First-principles data

With PBE, we obtain for WO2 [P21/c] a mean distance from the W site to its 7 nearest neighbours of 2.086 Å.
Calculations on HfW3Si3Ge [Pm] with PBE yield a mean distance from the W site to its 7 nearest neighbours of 2.619 Å.